Computed values

When monoclinic Cs3GeCl6 (P2_1/c, monoclinic) is calculated with r2SCAN+rVV10, the mean Cs Bader volume is 38.9 Å^3, the mean Ge Bader volume is 12.1 Å^3 and the mean Cl Bader volume is 34.5 Å^3.
When beta-cadmium metaphosphate is calculated with r²SCAN, the mean Cd Bader volume is 15.3 Å^3, the mean P Bader volume is 2.9 Å^3 and the mean O Bader volume is 16.0 Å^3.
We ran r2SCAN+rVV10 on Na3YSb2Te6 (C2/m) and found that its mean Na Bader volume is 10.2 Å^3, its mean Y Bader volume is 16.6 Å^3, its mean Sb Bader volume is 24.7 Å^3 and its mean Te Bader volume is 46.3 Å^3.
When tetragonal Sc5HfAl4 (P4/mmm, tetragonal) is calculated with r²SCAN, the mean Sc Bader volume is 12.8 Å^3, the mean Hf Bader volume is 31.0 Å^3 and the mean Al Bader volume is 26.3 Å^3.